| Formula | Symmetry | Method | Remark | Magnetic moment [μ_B/atom] |
|---|---|---|---|---|
| NbGdN2 | #194 | r2SCAN | - | 1.8 |
| PtOF2 | #12 | r2SCAN+D4 | the magnetic order is undecided | 0.0 |